First-principles data

Q: What does LAK on r2SCAN geometries give for an O atom (bonded to 4 Zn; 2.76 Å from the defect) at an O vacancy holding two H (charge +2; as one H on metal and a hydroxyl; the missing O was bonded to 2 In and 1 Zn; nearest metals In at 2.0 Å, Zn at 2.5 Å, Zn at 2.8 Å, Zn at 3.7 Å and Ga at 4.0 Å) in low-density a-InGaZnO4 model with ρ = 4.75 g·cm⁻³ (remark: such values missed their lab check; a learned potential made the glass; includes a lasting rearrangement of the glass)?
A: The nuclear quadrupole coupling constant C_Q of ¹⁷O is 2.26 MHz.